- LaCo2B6 in Immm: DFT (r2SCAN) E_form -0.40 eV/atom
- Ag-Au-Zn compound Ag4Au3Zn in Immm: DFT (r2SCAN) E_form -0.05 eV/atom
- LaYIr2P2O2 in P4mm: DFT (r2SCAN) E_form -2.17 eV/atom
- Y3Fe2Al3O12 garnet: r2SCAN+U E_form -3.23 eV/atom
- thallium tin sulfide TlSnS3 in P-1: r2SCAN+rVV10 E_form -0.44 eV/atom
- titanium niobium oxide Ti3NbO8 in Cmc2_1: r2SCAN+U E_form -3.10 eV/atom
- Sr-Ru-Pd-Sn compound SrRuPdSn2 in P4/nmm: DFT (r2SCAN) E_form -0.50 eV/atom
- Y-Sc-Zn compound YSc2Zn6 in P6/mmm: DFT (r2SCAN) E_form -0.40 eV/atom
- copper indium chromium selenide Cu3In2Cr4Se12 in C2/m: DFT (r2SCAN) E_form -0.61 eV/atom
- zirconium vanadium carbide ZrV3C in Pnma: DFT (r2SCAN) E_form -0.32 eV/atom
- MnPd2Cu in I4/mmm: DFT (r2SCAN) E_form -0.35 eV/atom
- SrMg2Pd in Cmcm: DFT (r2SCAN) E_form -0.45 eV/atom